TiNbGa2 (Pmmm), (110) surface, 9.1 Å film by DFT-LDA → mean distance to the nearest neighbour 2.693 Å, distance between the film's outermost nuclei 7.448 Å, shortest distance between two atoms 2.589 Å
Si3C2Ge (C2), (100) surface, 10.2 Å film by PET-OMat-S (machine-learned potential) → surface energy 0.9 J/m2
Na3SbS4 (I-43m), (001) surface, 17.8 Å film by HSE06@PBE → electron affinity 3.8 eV
(001)-oriented PbGeO₃ surface (C2/m), 20.1 Å slab by r2SCAN+rVV10 → ionization energy 5.5 eV
(0001)-oriented KMo₃Te₃ surface (P6₃/m), 4.6 Å slab by GGA-PBEsol → ionization energy 4.5 eV
TiNbO₄, (100)-cut slab, approximately 10 Å in thickness, {110}-oriented in the parent tetragonal frame, sulfur in place of the outermost oxygen by GGA-PBEsol → work function 5.3 eV
HfNi, (010)-cut slab, thickness ~15 Å, Zr replacing the outermost Hf atoms by GGA-PBE → work function 3.6 eV
Nb3SnSe5S3, sheet by GGA-PBE → work function 5.1 eV